aqueous acid attack by H3O⁺ on cluster-modeled SiO2 (Si(OH)2F-OSi(OH)3) with hydrolytic Si-O bond rupture, explicit solvation by 4 further H2O, 1 mol dm⁻³ etchant, by an associative mechanism by ωB97M-V/C-PCM//B3LYP-D4 (remark: this method missed its lab check; probably too high, as the hydronium must stay beside the bond) -> Gibbs free energy barrier at 25 °C (largest rise from the reactants or any preceding minimum) 76.1 kJ mol⁻¹, common logarithm of the transition-state theory (TST) rate per bond per second in 1 molar etchant at 25 °C -0.5
Al3InP4 (P-43m), titanium on the aluminum site (TiAl), ordered alloy by r2SCAN meta-GGA -> closest titanium–phosphorus distance, charge state +1 2.41 Å, off-center displacement of Ti (charge state +1) 0.01 Å, closest titanium–phosphorus distance, charge state 0 2.45 Å, off-center displacement of Ti (charge state 0) 0.01 Å, closest titanium–phosphorus distance, charge state -1 2.48 Å, off-center displacement of Ti (charge state -1) 0.00 Å
CoF2 (110) surface, reaction Co(acac)2* → Co vacancy + Co(acac)2(g) at a top Co atom (originally bonded to 5 F), periodic surface cell, 1.25 nm² in area by r2SCAN+rVV10 (remark: not checked against measurements; another spin state is close in energy; crowded by its periodic images) -> E_des of the etch product 3.22 eV
amorphous In-Ga-Zn oxide (In:Ga:Zn = 1:3:6), O atom (bonded to 1 In, 1 Ga and 2 Zn; 3.31 Å from the defect) at an O vacancy holding one H (charge -1; as H on metal; the missing O was bonded to 1 In, 1 Ga and 2 Zn; nearest metals Zn at 1.5 Å, Ga at 1.7 Å, Zn at 2.0 Å, In at 2.6 Å and Ga at 3.5 Å) by r2SCAN meta-GGA (remark: not checked against measurements; a learned potential made the glass; metals trap two of the electrons, and in HSE06 such forms are almost never as stable as charge +1; without the cell's charged background, about 0.2 eV higher per unit of positive charge; with the core hole its sign may differ) -> O 1s binding energy shift without final-state effects, relative to the O average in the defect-free film 0.42 eV, initial-state oxygen 1s core-electron binding energy minus that of the same atom without the defect -0.10 eV
amorphous Ga-Zn oxide (Ga:Zn = 1:2), O atom (bonded to 2 Ga and 2 Zn; 3.76 Å from the defect) at interstitial H (charge +1; as a hydroxyl; nearest metals Ga at 2.4 Å, Zn at 2.5 Å, Zn at 2.6 Å, Zn at 2.8 Å and Ga at 2.9 Å) by r2SCAN meta-GGA (remark: not checked against measurements; a learned potential made the glass; includes a lasting rearrangement of the glass; without the cell's charged background, about 0.2 eV higher per unit of positive charge; with the core hole its sign may differ) -> O 1s binding energy shift without final-state effects, relative to the O average in the defect-free film 0.23 eV, initial-state oxygen 1s core-electron binding energy minus that of the same atom without the defect 0.03 eV
H/Ge(111) at a coverage of one H on every top-layer Ge atom, etch step (*Ge)SiH2Cl + HF(g) → *GeH + SiH2ClF(g) (HF breaking the last Si-Ge back bond), simulation box with 1.25 nm² in-plane area by transition-state theory on HSE06-D3(BJ)//r2SCAN+rVV10 with a CCSD(T) cluster correction (remark: r2SCAN+rVV10 missed its lab check on barriers) -> log10 of the rate of passage through the TS in s⁻¹ per free site from the gas-phase reactant at 1 Torr and 25 °C -23.7, log10 of the rate of passage through the TS in s⁻¹ per free site from the gas-phase reactant at 1 Torr and 250 °C -12.4, log10 of the rate of passage through the TS in s⁻¹ per free site from the gas-phase reactant at 1 Torr and 600 °C -6.3, log10 of the rate constant in s⁻¹ for passage from the adsorbed state through the TS at 25 °C -17.1
amorphous In-Ga-Zn-O (In:Ga:Zn = 2:3:1), O atom (bonded to 1 In, 1 Ga and 2 Zn; 3.45 Å from the defect) at an O vacancy with one H 4.2 Å away (charge -1; as H on metal; the missing O was bonded to 2 In and 2 Ga; the metals nearest to the vacant site are In at 1.6 Å, Zn at 1.8 Å, Ga at 1.9 Å, Ga at 3.1 Å and Ga at 3.6 Å) by LAK on r2SCAN geometries (remark: such values missed their lab check; a learned potential made the glass; it may ionize in a larger cell; metals trap two of the electrons, and in HSE06 such forms are almost never as stable as charge +1) -> ¹⁷O C_Q 2.69 MHz
4H-CSi, fluorine–silicon defect pair (FC–SiC), 4H, q = -1, C site (4 × Si at 1.89 Å) by r2SCAN meta-GGA (remark: such values missed their lab check; the frozen core may make Si's shifts 10 to 20% too large) -> initial-state ΔBE(Si 2p) vs. defect-free crystal (single atom at r = 1.5 Å from defect center) -2.85 eV, initial-state ΔBE(Si 2p) vs. defect-free crystal (single atom at r = 1.8 Å from defect center) -1.39 eV, initial-state Si 2p core-level binding-energy shift relative to the perfect crystal (single atom 2.4 Å from the defect center, lower value of the 2 inequivalent sites at that distance) -0.75 eV, initial-state ΔEB(Si 2p) w.r.t. perfect crystal (one atom at r = 2.4 Å from defect center, higher-valued of 2 site types at this r) 0.20 eV, initial-state ΔBE(Si 2p) vs. defect-free crystal (single atom at r = 2.5 Å from defect center) -1.02 eV, initial-state ΔBE(Si 2p) vs. defect-free crystal (single atom at r = 2.8 Å from defect center) -0.96 eV
clean α-Al2O3(0001) slab, C atom (bonded to H and C, and to Al of the surface) of intact adsorbed C2H2, 0.73 nm⁻² coverage by PBEsol ΔSCF on r2SCAN+rVV10 geometries -> C 1s core ionization energy (relative to the vacuum level of the surface with no adsorbate, calibrated using one experimental peak) 288.13 eV
monolayer of MoS2, with one top S in 16 missing, recoil ejection of Mo from the surface, kick along the outward normal to the Mo atom, which has 6 Mo-S bonds to the surface and lies 1.55 Å below the highest atom, 1.40 nm² cell at 0 K by r2SCAN molecular dynamics (remark: not checked against measurements; it probably has to squeeze past another atom; from the kinematics of one elastic head-on hit from behind, so not a sputtering threshold) -> minimum He ion energy needed to transfer the threshold recoil energy 145 eV, minimum Ne ion energy needed to transfer the threshold recoil energy 38.9 eV, minimum Ar ion energy needed to transfer the threshold recoil energy 26.9 eV, minimum Kr ion energy needed to transfer the threshold recoil energy 22.4 eV, minimum Xe ion energy needed to transfer the threshold recoil energy 22.9 eV, electron energy at which the maximum energy transfer T_max equals the threshold recoil energy 611 keV
reaction Ni(dmap)2* → Ni(CH3N(CH3)CH2C(CH3)O)(dmap)* + H* on Ni/Si-terminated NiSi(111) precovered with 3.9 CH3 per nm², 1.54 nm² cell, dmap: 1-dimethylamino-2-propoxide by rev-vdW-DF2 (remark: this method missed its lab check on clean surfaces' barriers; the barrier may be far too high, as the path may not begin at the reactant's lowest pose; the layer rearranges into a higher form than its reference, and a lower one may exist; the clean surface was searched harder than the layer; it binds differently on the clean surface) -> ΔETS relative to the clean surface (gas-phase reference for both) 3.52 eV
gaseous TeCl(OMe), name: chloro(methoxo)tellurium by G0W0@ωB97X-D3(BJ)//ωB97X-D3(BJ) (remark: not checked against measurements) -> binding energy of occupied level 8, counted from the highest, with levels of like energy grouped 15.9 eV, binding energy of occupied level 9, counted from the highest, with levels of like energy grouped 19.8 eV, binding energy of occupied level 10, counted from the highest, with levels of like energy grouped 22.7 eV, binding energy of occupied level 11, counted from the highest, with levels of like energy grouped 25.2 eV, binding energy of occupied level 12, counted from the highest, with levels of like energy grouped 31.2 eV
layer of atomic H on the Si-terminated MnP-type RhSi(011) surface, b < a < c setting, 10.1 H/nm² by r2SCAN+rVV10 on rescaled rev-vdW-DF2 geometries (remark: the same calculation in rev-vdW-DF2 missed its lab check on pure metals) -> E_ads per H atom (reference ½ H2 gas, exothermic < 0) -0.42 eV
beta-Si3N4 (P63/m), B on Si's site next to C on Si's site, net spin 1 μB at charge -2 and 0 μB at charge -3 by r2SCAN + one-dimensional multiphonon theory with HSE06 coupling (remark: the pair isn't bound at some charges; one vibration describes it poorly; from an extrapolated curve; other routes probably dominate; such values missed their lab check badly, and real capture can be far faster) -> σp(T = 300 K) for direct multiphonon capture of a hole at a defect of charge -3 2.9e-18 cm²
TiAl3 (I4/mmm), Y migration by the vacancy mechanism, on Al's site, paired with a vacancy of Al by RPBE on r2SCAN geometries (remark: not checked against measurements; activation energies built on it missed their lab check) -> migration energy in the (001) plane 1.47 eV, upper bound on the 3D migration barrier 2.07 eV, maximum saddle-point energy of the dopant-moving jumps, with the lowest dopant–vacancy pair as zero 1.47 eV
α-cristobalite SiO2(101) with 4.9 single silanols per nm², reaction O-Ta(NMe2)4* + H2O2 → O-Ta(NMe2)3(OOH)* + HNMe2 (co-reactant's ligand exchange; following O-H* + Ta(NMe2)5 → O-Ta(NMe2)4* + HNMe2; the grafted Ta is bonded to one O of the surface), 1.63 nm² cell by transition-state theory on HSE06-D3(BJ)//r2SCAN+rVV10 (remark: r2SCAN+rVV10 missed its lab check on barriers; a lower path may exist) -> lg(r/s⁻¹) per vacant site for reaction from the gas phase at 100 °C and 1 Torr 4.6, lg(r/s⁻¹) per vacant site for reaction from the gas phase at 200 °C and 1 Torr 3.9, lg(r/s⁻¹) per vacant site for reaction from the gas phase at 300 °C and 1 Torr 3.4, lg(r/s⁻¹) per vacant site for reaction from the gas phase at 400 °C and 1 Torr 3.1, lg(k/s⁻¹) for passage over the barrier from the adsorbed state at 100 °C 7.4, lg(k/s⁻¹) for passage over the barrier from the adsorbed state at 200 °C 8.5
InGaZnO4 (P2/m), N on O's site next to a vacancy of In, Ga and Zn ordered in rows, charge +1, C1 symmetry, local vibrational mode: the 3rd highest of 3 found about its light atoms, mostly of atoms other than the defect's N by r2SCAN meta-GGA (remark: the defect has a further local mode, which wasn't calculated; may lie within the host's longitudinal optical band) -> mode kinetic energy fraction on O at 1.39 Å from the defect's N 0.36, mode kinetic energy fraction on O at 1.38 Å from the defect's N 0.32, fractional contribution to the mode kinetic energy from an O atom in the neighbourhood of the defect 0.15, fraction of the mode's kinetic energy localized on the defect's N atom 0.05
(2×1)-reconstructed Si(100) surface with each dimer atom capped by a single I, etch step (*Si)2(*SiI)SiI + HF(g) → (*Si)2(*SiI)SiF + HI(g) (HF replacing I), simulation box with 1.18 nm² in-plane area by transition-state theory on RPBE//r2SCAN+rVV10 (remark: r2SCAN+rVV10 missed its lab check on barriers; includes the strain of a crowded layer) -> log10 of the rate of passage through the TS in s⁻¹ per free site from the gas-phase reactant at 1 Torr and 25 °C -18.3, log10 of the rate of passage through the TS in s⁻¹ per free site from the gas-phase reactant at 1 Torr and 250 °C -9.2, log10 of the rate of passage through the TS in s⁻¹ per free site from the gas-phase reactant at 1 Torr and 600 °C -4.3
SiH3SiH2SiH2 adsorbed on Ru/Si-terminated CsCl-type RuSi(110) precovered with 7.2 Cl per nm², slab area 0.97 × 10⁻¹⁴ cm² per cell by rev-vdW-DF2 (remark: this method missed its lab check on clean surfaces; the surface itself rearranges; the layer rearranges into a higher form than its reference, and a lower one may exist) -> formation energy referenced to gas-phase SiH4 and H2 -1.06 eV
amorphous gallium-zinc oxide (1:1 Ga:Zn), O atom (bonded to 2 Ga and 1 Zn at 1.85 to 1.89 Å), melt-quench model no. 3, without defects by HSE06 on r2SCAN geometries (remark: such values missed their lab check; a learned potential made the glass) -> ¹⁷O C_Q 6.00 MHz
vacuum-separated HfO2 (101) slab containing 5 cation planes and constructed from the tetragonal structure (space group P42/nmc), (a, b, c) = (3.6, 3.6, 5.2) Å for indexing, 2:1 Cl-for-O exchange on both faces, 1 O replaced per face per 45 Å² cell by r2SCAN+rVV10 (remark: not checked against measurements; the bare film is only metastable) -> substitution energy per O replaced with 2 Cl, relative to the clean slab, with HCl as reactant and H2O as by-product (negative if exothermic) -2.278 eV, ionization energy shift with respect to the bare film (referenced to the bulk band edge, average of both faces) 1.01 eV
amorphous Ga-Zn oxide (Ga:Zn = 2:1), Ga atom (bonded to 4 O; 3.52 Å from the defect) at an O vacancy holding one H (charge +1; as H on metal; the missing O was bonded to 2 Ga and 2 Zn; nearest metals Ga at 2.2 Å, Zn at 2.4 Å, Ga at 2.4 Å, Zn at 2.6 Å and Ga at 3.5 Å) by HSE06 on r2SCAN geometries (remark: such values missed their lab check; a learned potential made the glass; the sign means little, as η is near 1) -> C_Q(⁷¹Ga) -10.1 MHz
bare (001) face of tetragonal-phase SrTiO3, terminated by a SrO plane, etch step SOCl2(g) → Cl (on 4 Sr) + SOCl (on 1 O and 3 Sr), with the surface's Ti-O, Sr-O, Sr-O and Sr-O parted (SOCl2 breaking its S-Cl bond), periodic surface cell, 1.21 nm² in area by rev-vdW-DF2//r2SCAN+rVV10 (remark: not checked against measurements; a higher saddle may lie on the way; a lower path may exist; the path starts from an adduct; the saddle covers only a later part of the step; the saddle may be that of another motion) -> ΔE‡ relative to the initial state 0.17 eV, transition state energy with respect to the separated reactants -3.63 eV, Ea,overall (largest rise from any state to a later one) 0.17 eV
bare GaP(110), etch step *PH2 + *PH → *P + PH3(g) (PH3 forming from PH2 and a neighbouring PH; once the site has reacted with 3 HCl), 1.25 nm² cell by HSE06-D3(BJ)//r2SCAN+rVV10 (remark: not checked against measurements; the initial surface may have a lower form; the product's form varies between like surfaces) -> reaction energy to separated products 2.53 eV, reaction energy to the adsorbed final state, before desorption 1.33 eV
Al3GaP4 (P-43m), beryllium on the aluminum site (BeAl), ordered alloy by r2SCAN meta-GGA -> closest beryllium–phosphorus distance, charge state -1 2.22 Å, off-center displacement of Be (charge state -1) 0.00 Å
Mn6 cluster adsorbed on clean RuO2(110), most stable configuration found, no reaction with the surface by RPBE (remark: the same calculation in r2SCAN+rVV10 missed its lab check; a larger cell may hold a lower, longer shape; rests on an intact structure that is metastable against reacting with the surface; the slab's magnetism may be an artefact) -> average adatom–adatom binding energy per atom of the cluster, isolated-adatom reference (positive = attractive) -0.07 eV, binding energy per atom relative to free atoms (positive = bound) 3.09 eV, splitting energy into 4-atom + 2-atom adsorbed clusters 0.40 eV, splitting energy into 3-atom + 3-atom adsorbed clusters 0.31 eV
a shorted capacitor of wurtzite Ga0.67Sc0.33N (0001) between Ti-ended TiC(111) electrodes, 8 cation planes thick, ordered alloy with zigzag chains of the rarer cation, rock-salt TiC strained to fit the film, single domain by LDA on r2SCAN+rVV10 geometries (remark: not checked against measurements; the electrode is strained by up to 6.3%; an interface reacted; rough, as the potential in the film isn't linear) -> internal electric field along the film normal (positive along the polarization) -2.4 MV/cm
reaction Ir(CH2CHCHCH2)(Cp)* → Ir(cyclo[CCHCHCHCH])(CH2CHCHCH2)* + H* on Ir(211) by harmonic transition-state theory on r2SCAN+rVV10//rev-vdW-DF2 (remark: the same calculation in rev-vdW-DF2 missed its lab check on barriers; an adsorbate's ring lies on the surface, and has nearly left its metal) -> base-10 logarithm of the per-site reverse rate constant in s⁻¹ at 300 °C and unit coverages -7.3
Co monomer on Al(111) with a quarter of the first-layer atoms replaced by Ta by RPBE (remark: not checked against measurements; the adatom is metastable, as it's lower once it enters or rearranges the surface; functionals disagree on its spin; the added element's arrangement is assumed) -> activation energy for adatom hopping along the easiest direction 0.587 eV
wurtzite GaN (P6_3mc), iron–magnesium defect pair (FeGa–MgGa), charge -1, spin 5/2, about Cs symmetry, nucleus: N with 2 Ga at 1.91 Å, 1 Fe at 1.92 Å and 1 Mg at 2.04 Å, 1.92 Å from the atom with the most spin by r2SCAN on HSE06 geometries -> e²Qq/h (¹⁴N) -1.44 MHz, spin-up minus spin-down electron count in the atom's Voronoi cell 0.236 electrons
bond scission CH3CH2OH(a) → CH3CH2O(a) + H(a) on Mo(110) with an ethylbenzene adlayer of 1.7 molecules/nm², 1.75 nm² cell, PhEt: ethylbenzene by r2SCAN+rVV10//rev-vdW-DF2 (remark: the same calculation in rev-vdW-DF2 missed its lab check on clean surfaces' barriers; the search may have missed a lower arrangement of the layer; the clean surface's cell may differ in width) -> ΔETS relative to the clean surface (gas-phase reference for both) 0.14 eV
the reaction AlH2* + CuI* → AlH2I* + Cu* on Al/Cu-terminated θ-CuAl2(101) by r2SCAN+rVV10//rev-vdW-DF2 (remark: the same calculation in rev-vdW-DF2 missed its lab check) -> Ea relative to separately adsorbed reactants 0.41 eV